Simulation summary

r2SCAN run on pyrochlore Nd2Sn2O7 finished: ρ_calc = 7.08 g cm⁻³, formation energy ΔEcp relative to the most competing phases = -123 meV per atom
r2SCAN run on FeTiTe [F-43m] finished: average volume per atom = 16.6 Å^3/atom
r²SCAN with independent particles and HSE06's gap run on tetragonal Ag2InBS4 [I-4, no. 82], gap: HSE06, wavelength: 248, thickness: 500 finished: spread of the absorption onset energy E_onset between polarisations = 0.12 eV, α(248 nm) = 47.00 per μm, theoretical maximum solar cell efficiency for a film 500 nm thick = 10.9 %, ε∞ (IPA) = 6.37
r²SCAN+U run on Ca2Co(SO3)3 [P-1] finished: shear modulus μ = 25 GPa, tensile modulus = 65 GPa
the Boltzmann equation for a metal (on r²SCAN's electron-phonon coupling, with PBEsol's spin-orbit correction) run on monoclinic AuI2 (gold iodide) [C2/m, no. 12] (remark: relaxed again to a volume 8% larger than its try's) finished: electronic mean free path ℓ at T = 300 K from r²SCAN, with any spin–orbit coupling correction included = 2.5 nm, ρph(300 K) from r2SCAN with any SOC correction = 102.40 micro-ohm cm
PBEsol run on orthorhombic Ta3AlC (tantalum aluminum carbide) [Cmcm, no. 63] finished: magnetization M = 0.00 μB/atom
r2SCAN run on tetragonal Rh4ZnSi2 (rhodium zinc silicide) [P4/mmm, no. 123], (112) face finished: surface energy = 1.92 J/m2
G0W0@r²SCAN (with r²SCAN's spin-orbit coupling added) run on monoclinic KTaO(P2O7) [P21/c, no. 14] finished: calculated smallest direct gap from G0W0 with spin-orbit coupling = 7.57 eV, calculated offset of the smallest direct gap above the band gap in G0W0 with SOC = 0.05 eV
HSE06 run on rhombohedral ZnGaPS [R3m, no. 160] (remark: with a line 96% as strong at 310 cm⁻¹) finished: HSE06 frequency of the most intense IR mode = 375 1/cm
G0W0@r²SCAN, with spin-orbit coupling where it matters, averaged at 300 K, over all directions run on orthorhombic In2AlN3 (indium aluminum nitride) [Cmc21, no. 36] finished: average effective mass of holes in one-shot GW = 1.551 m₀
r²SCAN+rVV10 run on rhombohedral BiInSe3 (bismuth indium selenide) [R3m, no. 160], (11-20) face finished: surface energy = 0.57 J/m2
r²SCAN, harmonic run on AgZn2InTe4 [I-42m] finished: one-dimensional root-mean-square displacement of indium at 298 K from r2SCAN = 0.1217 Å
Boltzmann equation in r²SCAN+rVV10, with Hg's mass set to 65.4 run on defect chalcopyrite HgIn2Te4 [I-4, no. 82], temperature: 300, mass of: Hg, mass: 65.4 finished: Tr(κph)/3 at T = 300 K from the phonon Boltzmann equation at the r2SCAN level, with one atomic species assigned a different mass = 2.08 W/m·K, phonon thermal conductivity κph in the highest-κ direction at 300 K, from the Boltzmann equation with r2SCAN and a modified mass for one element = 2.12 W/m·K, lattice thermal conductivity along the least conductive direction at 300 K (BTE, r2SCAN, one element's atomic mass modified) = 2.06 W/m·K, κ_lat anisotropy ratio (max/min) at 300 K from the r2SCAN phonon BTE with mass substitution on a single element = 1.03, direction-averaged κL at 300 K without isotope scattering (r2SCAN phonon BTE, modified atomic mass for one element) = 2.09 W/m·K, mean relative phonon linewidth at 300 K (BTE, r2SCAN, one element's mass changed) = 1.72 %
r2SCAN run on tetragonal Ca2ZnN2 (calcium zinc nitride) [I4/mmm, no. 139] finished: ρ_calc = 3.61 g cm⁻³, formation energy ΔEcp relative to the most competing phases = -120 meV per atom, atomization energy per atom = 3.91 eV per atom
r²SCAN+rVV10 run on MnAl3 [P63/mmc] finished: bulk modulus B0 = 96 GPa
r2SCAN run on tetragonal NaReF6 (sodium rhenium fluoride) [P42/mcm, no. 132] (remark: the magnetic order is undecided) finished: magnetization M = 0.00 μB/atom
r2SCAN run on double perovskite Sr2YNbO6, gap: HSE06, wavelength: 589, thickness: 500 finished: calculated Kane energy EP of the lowest direct interband transition = 0.00 eV
r²SCAN+D4 run on rhombohedral Sb4TeSe2(0001) surface [R-3m, no. 166] finished: surface energy = 0.17 J/m2
r²SCAN+rVV10 run on monoclinic ordered Ga0.75Al0.25N [Pm, no. 6] finished: average volume per atom = 11.1 Å^3/atom
r2SCAN run on orthorhombic ZrSnTe4 (zirconium tin telluride) [Cmc21, no. 36] finished: bulk modulus B0 = 18 GPa
r2SCAN run on hexagonal Ho2Co12Si7 (holmium cobalt silicide) [P-6, no. 174] (remark: 4f moments left out) finished: largest atomic magnetic moment = 1.19 Bohr magnetons, magnetic polarization J = 0.00 T, modulus of the electron spin polarization P(EF) = 0.00 %, energy advantage of parallel spin alignment over the best alternative arrangement = -6 meV per magnetic atom
AMSET (on r²SCAN's bands) run on monazite-type CaSO4 [P21/c] finished: electron mobility in the photodiode = 22.4 cm²/Vs, hole mobility in the photodiode = 0.7 cm²/Vs
r2SCAN run on orthorhombic Ba-Pd-In compound BaPd2In [Pmmn, no. 59] finished: magnetization M = 0.00 μB/atom
AMSET without the carriers' screening of phonons (r²SCAN's bands fitted to HSE06's, with spin-orbit coupling) run on monoclinic SrSn3S4 (strontium tin sulfide) [Pm, no. 6] finished: μe (AMSET, 600 K) = 34 cm²/Vs, n-type PF_max at 600 K calculated with AMSET = 14.1 μW/(cm K²), Seebeck coefficient calculated with AMSET at 600 K and an electron concentration of 10¹⁹ cm⁻³ = -350 μV K⁻¹, peak n-type ZT at 600 K with an assumed lattice thermal conductivity = 0.57, electron mobility μe at 600 K along the second-highest-mobility axis (AMSET) = 38 cm²/Vs, electron POP scattering rate at 600 K (undoped crystal) = 134.3 per ps